Computed values

[HISS+SOC] Ba2SnTe3 in P-3m1, (11-20) surface, 4.8 Å film: theoretical band gap = 2.38 eV
[GW (G₀W₀@HSE06)] monoclinic In3BiSb2S6 in Cm, monoclinic: theoretical band gap = 0.89 eV
[hybrid DFT (HSE06)] Nb2Cu, (101) film, about 8 Å thick, with Ag for the outermost Cu: theoretical band gap = 0.00 eV
[DFT (r2SCAN)] TlAt in Fm-3m, (001) surface, 7.0 Å film (remark: doubtful: the k-points may have missed a band edge, or a crossing of bands): theoretical band gap = 2.72 eV